Computed values

BaCaOS [P63mc] / DD-RSH-CAM / calculated lowest direct bandgap 5.669 eV